Simulation summary

Formula	Symmetry	Case	Theory	net spin moment [μB per atom]
orthorhombic WVO₄	Pmn2₁	+3% biaxial strain in the (010) plane	BLYP	0.30